DFT results

bare W(110), reaction WCl5 → WCl4* + Cl* at a full inhibitor layer of aniline (bound by aniline → C6H6N* + ½ H2; 2.0 per nm²), 1.48 nm² cell, gas at 10 Pa
functional: transition-state theory on rev-vdW-DF2//r2SCAN+rVV10
remark: not checked against measurements; from a constrained structure, not a true saddle; the inhibitors move aside, over an unknown barrier; the product can fall back, so it assumes a further step that takes 1 s; with estimated vibrations
log10 of the net rate per site in s⁻¹, ignoring competing reactions (250 °C): 2.3
log10 of the net rate per site in s⁻¹, ignoring competing reactions (400 °C): 1.8
log10 of the net rate per site in s⁻¹, ignoring competing reactions (550 °C): 1.5